According to transition-state theory on RPBE, a single B adatom on Au(100) (remark: the same calculation in r2SCAN+rVV10 missed its lab check on barriers; the saddle lies beneath the surface; the prefactor is assumed, and may be tenfold off) has a k$_{hop}$ per path along the easiest direction (T = 25 °C) of 81 s⁻¹, a k$_{hop}$ per path along the easiest direction (T = 100 °C) of 16000 s⁻¹, a k$_{hop}$ per path along the easiest direction (T = 250 °C) of 6.8e+06 s⁻¹ and a k$_{hop}$ per path along the easiest direction (T = 400 °C) of 2.1e+08 s⁻¹.
According to hybrid DFT (HSE06), Y,W-codoped polar orthorhombic HfO$_2$ (Pca2₁) with 6.25% Y and 3.12% W on the cation sites (at zero stress, single quasirandom Hf$_{29}$Y$_2$WO$_{64}$ supercell without domain walls, tensor axes: 1 long axis, 3 along P (P = 0 in fluorite)) (remark: not checked against measurements) has an elastic constant C$_{44}$ of 95 GPa, an elastic constant C$_{55}$ of 84 GPa and an elastic constant C$_{66}$ of 126 GPa.
According to HSE06 on r2SCAN geometries, P-doped InGaZnO$_4$ (R3m, 11.1% of Ga sites substituted, 1.4×10²¹ cm⁻³) (host crystal with unmixed Ga and Zn layers at its undoped r2SCAN lattice constants, regularly spaced neutral dopants on sites with mirror symmetry only, without spin-orbit effects) (remark: not checked against measurements; another form is close in energy, and other methods may prefer it) has an E$_F$ relative to the CB edge (undoped host, equal number of excess electrons, jellium countercharge) of 2.001 eV.
At the HSE06 ΔSCF on r2SCAN geometries level, an O atom (neighbours Ga at 1.94 Å (which has 4 O), Zn at 1.98 Å (4 O), Ga at 1.99 Å (6 O); 2.19 Å from the defect) at an O vacancy (charge 0; the missing O was bonded to 3 Ga; nearest metals Ga at 1.6 Å, Ga at 2.5 Å, Zn at 2.6 Å, Ga at 2.6 Å and Ga at 3.3 Å) in amorphous In-Ga-Zn oxide (In:Ga:Zn = 1:3:2) (remark: not checked against measurements; a learned potential made the glass) shows an E$_B$(O 1s) − ⟨E$_B$(O 1s, defect-free film)⟩ of -0.14 eV.
According to r2SCAN+rVV10, Ca+Sn co-substituted rocksalt GaN (cation-site fractions: 4.17% Ca, 4.17% Sn) (stress-free, Ga$_{44}$Ca$_2$Sn$_2$N$_{48}$ SQS supercell, one configuration) (remark: this method missed its lab check) has a ΔE vs. wurtzite (B4) of 781.3 meV per formula unit.
At the DD-PBE0 on HSE06 geometries level, Ti on Hf's site next to interstitial H in HfZrO4 [Pc] (polar orthorhombic phase, Hf and Zr in alternate (001) planes, charge -2, spin 1/2, about C1 symmetry, nucleus: Hf with 1 H at 1.98 Å and 7 O at 2.06 to 2.49 Å, 3.61 Å from the atom with the most spin) shows a net unpaired spin inside the atomic Voronoi polyhedron of 0.001 electrons.
According to hybrid DFT (HSE06), polar orthorhombic (Pca21) Hf$_{0.5}$Zr$_{0.5}$O$_2$ with Na on 6.25% of the cation sites and compensating vacancies on 4.69% of the O sites (at zero stress, single quasirandom Hf$_{15}$Zr$_{15}$Na$_2$O$_{61}$ supercell without domain walls, tensor axes: 1 long axis, 3 along P (P = 0 in fluorite)) (remark: not checked against measurements) has a piezoelectric coefficient e$_{33}$ of -0.37 C/m², a piezoelectric coefficient e$_{31}$ of 0.76 C/m², a piezoelectric coefficient e$_{32}$ of -1.55 C/m², a piezoelectric coefficient e$_{15}$ of 0.32 C/m² and a piezoelectric coefficient e$_{24}$ of 0.72 C/m².
According to BEEF-vdW on rev-vdW-DF2 geometries, an ordered monolayer of the amine C18H39N (R-NH2 → RNH2*, R = octadecyl) on clean rutile SnO$_2$(110) (2.33 molecules/nm², 1 per cell) (remark: not checked against measurements; sensitive to the slab's thickness) has a reaction energy per molecule relative to the uncoated surface and gas-phase molecules (negative = favorable) of -2.72 eV.
At the DFT (r2SCAN) level, an extra H atom in amorphous Ru70Ta30 (in one cell, at the highest saddle of the easiest endless path, with nearby atoms Ru 1.70, Ru 1.76, Ta 1.98 Å away, without zero-point energy) (remark: this method missed its lab check on diffusion barriers; for H in metallic glasses such barriers are mostly above the measured ones; a learned potential made the glass) shows an overall activation barrier per atom for permeation from H$_2$ in the gas phase of 0.34 eV and an activation barrier for diffusion of 0.62 eV.
According to rev-vdW-DF2, Ru(hfac)2(CO)2 adsorbed on Ru(0001) precovered with 0.6 hfac per nm² (1.59 nm² cell, hfac: hexafluoroacetylacetonate) (remark: an adsorbed state may be short-lived) has a Bader charge on the adsorbate (net) of -1.70 e, an adsorbate-induced work function change of 0.14 eV and a highest harmonic vibrational frequency of the adsorbate of 3054 cm-1.
At the ωB97M-V//r2SCAN+rVV10 level, the reaction O-H* + O-SiH2(NHtBu)* → (O)2SiH2* + tBuNH2 (later ligand exchange; following O-H* + SiH2(NHtBu)2 → O-SiH2(NHtBu)* + tBuNH2; the grafted Si is bonded to one O of the surface) on α-Al$_2$O$_3$(0001), hydroxylated, 15.3 bridging OH groups/nm² (1.37 nm² slab cell) (remark: not checked against measurements) shows a reaction energy to infinitely separated products (best site among those sampled) of 0.46 eV.
According to r2SCAN ΔSCF on r2SCAN+rVV10 geometries, a surface O atom (bonded to 2 H and Hf; donating 2 H bonds to I; 0.1 Å above the adsorbate-free surface's top heavy atom) beside reacted SiI4 (split into I3Si (on Hf and O) and I (on Hf)) on hydroxylated monoclinic HfO$_2$($\bar{1}$11) surface (2.3 terminal OH/nm², 2.3 bridging OH/nm²) (surface concentration Γ = 0.76 nm⁻²) (remark: its lab check passed, but had no case like this; other products may be lower) has an O 1s binding energy (referenced to the vacuum level of the adsorbate-free surface, calibrated to one measured line) of 538.42 eV, an O 1s binding energy shift relative to the substrate peak of 3.22 eV, an O 1s core-level shift excluding final-state screening, relative to the same line of the substrate of 1.85 eV and a final-state contribution to the O 1s core-level shift relative to the substrate peak of 1.37 eV.
At the r2SCAN+rVV10 level, a single cobalt adatom at a close-packed step of Mo(110) (remark: this method missed its lab check on metal adatoms; functionals disagree on its spin; the slab's magnetism may be an artefact) shows an E$_{ads}$ at the step foot (vs. free atom, negative = bound) of -4.737 eV.
According to ωB97M-V//ωB97X-D3(BJ), the gas-phase dissociative electron attachment e⁻ + MoO2Cl2(thf) → MoO2Cl(thf)⁻ (as loosely held pieces) + Cl (thf: tetrahydrofuran) (remark: not checked against measurements; a ground state's spin is unsure) has a reaction threshold energy from thermochemistry at 0 K of 1.79 eV.
At the ωB97M-V//ωB97X-D3(BJ) level, the metathesis reaction Ti(CH$_3$)$_2$I$_2$ + Al(CH$_3$)$_3$ → Ti(CH$_3$)$_3$I + Al(CH$_3$)$_2$I in the gas phase (remark: not checked against measurements; a lower saddle may exist; part of the path wasn't followed, so the barrier may be higher) shows a Δ‡H at 298 K referenced to the separated reactants (singlet reaction path) of 17.3 kJ/mol.
At the ωB97M-V/SMD//B3LYP-D4 level, the aqueous oxidation of the Ge-Ge bond of Ge(OGeH3)(GeH3)2-GeH3 (a cluster model of germanium under its native oxide) by peracetic acid (3 further explicit waters, etchant at 1 mol/L, multistep oxidation) (remark: this method missed its lab check; probably too high, as this functional overestimates saddles with a long O-O bond; ωB97M-V's barriers for Ge and SiGe are far above those from measured etch rates) shows a gas-phase ΔE$_{el}$ part of the activation Gibbs energy at 25 °C of 65.8 kJ/mol, a continuum solvation contribution to the Gibbs energy of activation at 25 °C of -21.2 kJ/mol, a vibrational zero-point term in the activation Gibbs energy at T = 25 °C of 1.5 kJ/mol, a ΔH$_{therm}$ contribution to ΔG‡(25 °C) of 1.9 kJ/mol and a -TΔS term in the Gibbs free energy barrier at 25 °C of 55.5 kJ/mol.
At the optB88-vdW//rev-vdW-DF2 level, the reaction CH2OH* → CHOH* + H* on Mo/Si-terminated tetragonal MoSi2(110) (remark: not checked against measurements) shows a ΔE$_r$ (each adsorbed species calculated separately) of 0.26 eV.
According to r2SCAN+rVV10, a surface O atom (bonded to H and Ti, and to Ti of the adsorbate; 0.4 Å above the adsorbate-free surface's top heavy atom) beside the adsorbed product of the step O-H* + Ti(OMe)4 → O-Ti(OMe)3* + MeOH on OH-terminated anatase TiO$_2$(001) (4.7 terminal OH nm⁻²) (surface concentration Γ = 0.78 nm⁻²) (remark: the real surface's full reconstruction is left out; the product may have lower forms) has an O–H bond length of 0.96 Å, an O–Ti bond length of 1.98 Å and an O–Ti bond length to the adsorbate of 2.00 Å.
At the DFT (r2SCAN) level, an O atom (bonded to 2 Ga and 1 Zn; 3.34 Å from the defect) at an O vacancy (charge 0; the missing O was bonded to 2 In and 1 Ga; nearest metals Zn at 1.5 Å, Ga at 1.8 Å, In at 2.2 Å, In at 2.4 Å and In at 3.7 Å) in amorphous mixed oxide of indium, gallium and zinc in the atomic proportions 1:2:1 (remark: not checked against measurements; a learned potential made the glass; with the core hole its sign may differ) shows an initial-state contribution to the O 1s binding energy shift from the average over O atoms in the defect-free film of 0.39 eV and an O 1s binding energy shift without final-state effects, relative to the same atom in the absence of the defect of 0.16 eV.
At the binary-encounter-Bethe (BEB) theory on G0W0 levels//ωB97X-D3(BJ) level, gaseous GeHCl (name: chlorogermylene) (remark: not checked against measurements) shows a k$_{ion}$ (Maxwellian electrons, k$_{BT}$ = 2 eV) of 2.9e-16 m³/s, a k$_{ion}$ (Maxwellian electrons, k$_{BT}$ = 3 eV) of 2.3e-15 m³/s, a k$_{ion}$ (Maxwellian electrons, k$_{BT}$ = 5 eV) of 1.4e-14 m³/s and a k$_{ion}$ (Maxwellian electrons, k$_{BT}$ = 10 eV) of 6.5e-14 m³/s.
At the DFT (r2SCAN) level, fluorine hopping between interstitial positions in VSi$_2$ (vanadium disilicide) [P6$_2$22] (F at the maximum of the energy profile for [001] diffusion, with 2 Si and 1 V as neighbors) shows a shortest F-Si interatomic distance of 1.80 Å, a shortest F-V interatomic distance of 1.91 Å, a separation of the fluorine atom from the closest ideal F-neighboring silicon lattice site of 1.40 Å and a fluorine hopping distance of 2.00 Å.
According to LAK on r2SCAN geometries, a Ga atom (bonded to 5 O at 1.83 to 2.17 Å) (the higher in coupling of 2 such) in amorphous mixed oxide of indium, gallium and zinc in the atomic proportions 1:4:1 (sample 7, generated by quenching, no defect introduced) (remark: such values missed their lab check; a learned potential made the glass) has a C_Q (e²qQ/h) of ⁷¹Ga of 21.8 MHz.
At the HSE06-D3(BJ)//r2SCAN+rVV10 level, the reaction O-H* + WF6 → O-WF5* + HF (first ligand exchange) on AlN(10$\bar{1}$0) with full OH coverage of the surface Al sites and full H coverage of the surface N sites (one per site) (0.93 nm² slab cell) (remark: r2SCAN+rVV10 missed its lab check on barriers; other bonds change too) shows an energy barrier measured from the adsorbed state of 0.26 eV and an overall reaction barrier, maximum energy rise from any state to a subsequent state, including product desorption of 0.66 eV.
At the DFT (PBEsol) level, perovskite-phase BaTiO$_3$ with La occupying 1 of the Ba sites and Ga occupying 1 of the Ti sites in 8 formula units (single SQS cell, stress σ = 0, SG R3m, pseudocubic setting with a ≤ b ≤ c) (remark: not checked against measurements; the cell is polar, so this may be a frozen ferroelectric's response; includes local shifts around the defects) shows an ionic contribution to the polarization based on formal charges of 16.5 μC cm⁻².